LaYSc₂O₆ (space group Pm) | SevenNet-l3i5 (machine-learned potential) | formation energy -3.4 eV per atom
CsCl-type AgLa (space group Pm3̄m) | PBEsol | density of states within about 0.2 eV of the Fermi level 1.056 states/eV per atom | mean Fermi velocity 4.815 10⁵ m/s | Drude plasma energy (mean over directions) 5.428 eV | resistivity times mean free path, ρλ (mean over directions) 9.655 10⁻¹⁶ Ω m²
Si₃As₃N (space group P6₃/m) | r2SCAN | theoretical band gap 0.5 eV
Ge₁₁Sn (space group P3m1) | PBE | shear modulus (Hill average) 39.60 GPa | Young's modulus (Hill average) 96.22 GPa | elastic constant C11 112.7 GPa | elastic constant C12 33.71 GPa | elastic constant C13 19.76 GPa | elastic constant C33 134.6 GPa
Cs₂AuInCl₆ (space group Pmn2₁), at 4 GPa | LAK | theoretical band gap 1.6 eV
CuSbBr₂I₂ (space group P2/m), at 1.5 GPa | LDA+U (remark: doubtful) | mean electron effective mass 0.35 electron masses
Fe3SeTe2 (space group P4mm) | PBE+D3(BJ) | volume 19 Å³ per atom
EuHgO₂ (space group P6₃22) | PBE+U | lattice constant a 6.511 Å | lattice constant c 12.51 Å
LiBiWO6 (space group Imma), on the lattice of LiSbWO6 | HSE06@PBE | theoretical smallest direct gap 3.296 eV
ZnCrFeO₄ (space group Imma) | PBE+U | volume 11 Å³ per atom
CuGa₅Se₈ (space group P4̄2m), -1.2% uniaxial strain along [110] | PET-MAD-S 1.6 (machine-learned potential) | energy relative to the unstrained cell 0.969 meV/atom | uniaxial stress, positive in tension -1.053 GPa
antiperovskite Na₃OCl, -2% biaxial strain in the (001) plane | LDA | density 2.448 g/cm³ | mean distance to the nearest neighbour 2.340 Å | shortest distance from Cl to its first shell of neighbours 3.040 Å | longest distance from Cl to its first shell of neighbours 3.083 Å | strain normal to the (001) plane 0.779 %
Hf₃TiSSe₇, nanosheet | LAK | electron affinity 5.2 eV
RuRh₂CoAl₄ (space group P4mm), -1.5% biaxial strain in the (001) plane | WC | density of states within about 0.2 eV of the Fermi level 0.286 states/eV per atom
Nb₂CN (space group R3̄m), +1% biaxial strain in the (10-10) plane | PBE | density of states within about 0.2 eV of the Fermi level 0.315 states/eV per atom | mean Fermi velocity 7.300 10⁵ m/s
ordered Si₀.₅Ge₀.₅ (space group Imm2), +2% biaxial strain in the (001) plane, other dimensions held | B3PW91 | theoretical band gap 1.0 eV [experimental value: Si0.5Ge0.5 (alloy, amorphous): optical gap 1.43 eV (film, hydrogenated a-Si,Ge:H, about 50 at.% Ge, magnetron sputtered, Tauc plot)]